DFT results

| compound | symmetry | system | functional | remark | Q<sub>int</sub> (equilibrium, Mo-rich, from the most stable site) [eV] | Q<sub>int</sub> (equilibrium, Si-rich, from the most stable site) [eV] |
|---|---|---|---|---|---|---|
| cubic Mo<sub>3</sub>Si | Pm-3n, cubic | dissolved Ti, rich limits from the elemental reference phases or the onset of spontaneous vacancy formation, neglecting secondary compound phases | DFT-r2SCAN | not checked against measurements | 8.58 | 9.02 |